Computed values

Ga1 Li1 Zn1 in No. 62 was studied in the learned potential PET-MAD (at r²SCAN's structures), where its formation energy predicted by a machine-learning potential equals -0.244 eV per atom, its MLIP-predicted E(compound) − E(mixture of competing compositions) equals 34 meV atom⁻¹ and its pressure predicted by a machine-learning interatomic potential for the DFT-relaxed cell equals 0.0 GPa.